{"formula": "gas-phase dissociation MoOCl(OiPr)⁻ → MoO(OiPr)⁻ + Cl", "xc": "ωB97M-V//ωB97X-D3(BJ)", "remark": "not checked against measurements", "reaction energy for dissociation at 0 K [eV]": 4.91}
{"formula": "gas-phase dissociation Co(OAc)2⁻ (rearranged) → Co(OAc)⁻ (rearranged) + OAc", "xc": "ωB97M-V//ωB97X-D3(BJ)", "remark": "not checked against measurements", "reaction energy for dissociation at 0 K [eV]": 4.84}
{"formula": "gas-phase dissociation Mo(iPr)F5⁺ (in loosely held pieces) → MoF5 + iPr⁺", "xc": "ωB97M-V//ωB97X-D3(BJ)", "remark": "not checked against measurements; DFT may falsely share the charge between the ion's pieces", "reaction energy for dissociation at 0 K [eV]": 0.51}
{"formula": "gas-phase dissociation Si(SiMe3)F2⁺ → SiF2 + SiMe3⁺", "xc": "ωB97M-V//ωB97X-D3(BJ)", "remark": "not checked against measurements", "reaction energy for dissociation at 0 K [eV]": 0.73}
{"formula": "gas-phase dissociation NbCl5(PH3)⁺ (in loosely held pieces) → NbCl5⁺ + PH3", "xc": "ωB97M-V//ωB97X-D3(BJ)", "remark": "not checked against measurements; DFT may falsely share the charge between the ion's pieces", "reaction energy for dissociation at 0 K [eV]": 1.44}
{"formula": "gas-phase fragmentation of the rearranged RuI2(CO)3⁺ cation to RuI(CO)3⁺ and atomic iodine", "xc": "ωB97M-V//ωB97X-D3(BJ)", "remark": "not checked against measurements", "reaction energy for dissociation at 0 K [eV]": 1.56}
{"formula": "gas-phase dissociation AlMe2(CH2SiMe3)⁻ → AlMe(CH2SiMe3) + CH3⁻", "xc": "ωB97M-V//ωB97X-D3(BJ)", "remark": "not checked against measurements; the ion is at best metastable", "reaction energy for dissociation at 0 K [eV]": 3.54}
{"formula": "gas-phase dissociation Co(EtCp)⁺ → Co + EtCp⁺", "xc": "ωB97M-V//ωB97X-D3(BJ)", "remark": "not checked against measurements; unsure, as CCSD(T) disagrees; a ground state's spin is unsure", "reaction energy for dissociation at 0 K [eV]": 4.37}
{"formula": "the gas-phase dissociation SbOCl⁻ → SbO⁻ + Cl", "xc": "ωB97M-V//ωB97X-D3(BJ)", "remark": "not checked against measurements", "reaction energy for dissociation at 0 K [eV]": 3.85}
{"formula": "gas-phase dissociation InMe(OEt)⁺ → In(OEt) + CH3⁺", "xc": "ωB97M-V//ωB97X-D3(BJ)", "remark": "not checked against measurements", "reaction energy for dissociation at 0 K [eV]": 4.01}
{"formula": "anion dissociation (IrOF⁻ → IrF⁻ + O, gas phase)", "xc": "ωB97M-V//ωB97X-D3(BJ)", "remark": "not checked against measurements", "reaction energy for dissociation at 0 K [eV]": 6.38}
{"formula": "SiH(NH2)3⁺ → Si(NH2)3⁺ + H (gas phase)", "xc": "ωB97M-V//ωB97X-D3(BJ)", "remark": "not checked against measurements", "reaction energy for dissociation at 0 K [eV]": 0.56}
{"formula": "gas-phase dissociation InMe(hfac)⁺ → InMe⁺ + hfac", "case": "hfac: hexafluoroacetylacetonato", "xc": "ωB97M-V//ωB97X-D3(BJ)", "remark": "not checked against measurements", "reaction energy for dissociation at 0 K [eV]": 3.45}
{"formula": "WH2Cl⁺ → WHCl⁺ + H (gas phase)", "xc": "ωB97M-V//ωB97X-D3(BJ)", "remark": "not checked against measurements", "reaction energy for dissociation at 0 K [eV]": 2.73}
{"formula": "the gas-phase dissociation CH⁺ → C + H⁺", "xc": "ωB97M-V//ωB97X-D3(BJ)", "remark": "not checked against measurements", "reaction energy for dissociation at 0 K [eV]": 6.24}
{"formula": "the gas-phase dissociation AlHFCl⁺ → AlHCl⁺ + F", "xc": "ωB97M-V//ωB97X-D3(BJ)", "remark": "not checked against measurements", "reaction energy for dissociation at 0 K [eV]": 2.60}